compound  symmetry  case  theory  remark  result
alpha-CdSO4  Pmn21  -  r²SCAN+U, scaled to measurement  -  Mn²⁺ luminescence energy from r2SCAN+U 2.22 eV
B11 TiAu  P4/nmm  (110) surface  r2SCAN  -  surface energy per unit area 1.61 J m-2
Sr<sub>3</sub>ScGaO<sub>6</sub>  R-3c  -  r2SCAN  -  heat of formation -3.04 eV per atom
BaOs<sub>2</sub>B<sub>2</sub>  Fddd  -  r2SCAN  -  average volume per atom 16.1 Å3/atom
BaAg<sub>2</sub>Al<sub>2</sub>  I4/mmm  (112) face  PBE  -  work function 3.20 eV
TiNiAs  F-43m  -  r²SCAN+rVV10  -  theoretical bandgap 0.00 eV
magnesium-doped GaAs with a dopant concentration of 10^19.6 cm⁻³, annealed at 475 °C after growth at 475 °C, an anion share of 0.7 and a hydrogen partial pressure of 10^−1 bar  -  -  Ours   (r²SCAN)  -  common logarithm of the number of holes per cubic centimeter 19.60; log₁₀(solubility/cm⁻³) 18.58; dopant supersaturation 0.317 eV
Ge, doped with 10^20.35 cm⁻³ Ga, grown at 450 °C with 10^−3.5 bar of hydrogen  -  -  Ours   (r²SCAN)  in holes, at the solubility limit  common logarithm of the doping limit per cubic centimetre 20.62
4H-SiC, doped with 10^19.9 cm⁻³ Al, grown at 1800 °C with anion share 0.7 and 10^0 bar of hydrogen  -  -  Ours   (r²SCAN)  hydrogen from H2 or its compound with the anion, whichever gives it the lower chemical potential  common logarithm of the number of holes per cubic centimeter 19.25; decimal logarithm of the compensation charge density in cm⁻³ 15.16; dopant supersaturation -0.301 eV
PaZrSb  I4/mmm  (001) face  RPBE  -  DFT (RPBE) adsorption energy for C* 2.10 eV
CsY<sub>4</sub>In<sub>5</sub>  P4/mmm  (001) face  PBE  -  surface energy per unit area 0.17 J m-2
TaSi<sub>2</sub>  Cmcm  -  r2SCAN  -  net magnetization 0.00 μB/atom